Calculated properties

Crystal & Space group & System & experiment & Functional & Remark & Result \\
\hline
Ba2CaPd2 & P4/mbm & (001) surface & - & r2SCAN & perhaps lowered by a distortion & surface energy γ 0.50 J/m^2 \\
AlBaSi & P-6m2 & - & - & r2SCAN+rVV10 & - & ΔHf -0.48 eV atom⁻¹ \\
boron thiophosphate & I222 & B-site Be & - & r2SCAN+rVV10, against HSE06's band edges & - & distance of the deepest charge transition level from the closer band edge 1.01 eV; EA − EV of the dopant 1.01 eV \\
PbNi2Nd4Sb3 & Pmm2 & - & - & r2SCAN & - & volume 27.1 Å^3/atom \\
lithium zinc chloride & I4/mmm & - & - & r2SCAN & - & D_calc 2.79 g/cc; ΔE vs. competing phases 52 meV/atom; cohesive energy 3.13 eV atom⁻¹ \\
Cu2LiI3 & Imm2 & gap: HSE06, wavelength: 589, thickness: 500 & - & PBE with spin-orbit coupling, by independent particles and with the shift to HSE06's gap & - & independent-particle electronic dielectric constant ε∞ with SOC 4.64 \\
PtSr2Li & Fm-3m & (210) facet & - & r2SCAN & - & surface energy γ 0.24 J/m^2 \\
boron nitride & P63/mmc & - & band gap = 6.0 eV (hexagonal, direct) & HSE06 & - & theoretical band-gap energy 4.76 eV \\
lanthanum oxyselenide & P-3m1 & - & - & a learned potential, on slabs that it relaxed and DFT didn't & - & Wulff-averaged surface energy from slabs optimized by a machine learning interatomic potential without DFT relaxation 0.76 J/m^2; area fraction of the dominant facet family in the Wulff shape (MLIP-relaxed slabs, no DFT relaxation) 93 %; equilibrium crystal shape (ECS) flatness (slabs relaxed by ML potential, not DFT) 1; equilibrium crystal shape (ECS) elongation from MLFF-relaxed slabs without DFT relaxation 1.23; ECS sphericity from MLFF-relaxed slabs without DFT relaxation 0.83 \\
PtSbP & Pbca & - & - & HSE06+D3 & - & theoretical smallest valence-to-conduction band separation at the same k-point 1.03 eV; D_calc 10.43 g/cc \\
Li2CsF3 & P4/mmm & - & - & DD-r2SCANH with spin-orbit coupling & - & excess of the smallest direct bandgap over the fundamental bandgap at the DD-r2SCANH level 0.10 eV \\
ScO(OH) & Cmc21 & - & - & r2SCAN+rVV10 & - & min ω_opt(Γ) 178 cm^-1; maximum phonon frequency ω_max at Γ (with NAC) 3377 cm^-1 \\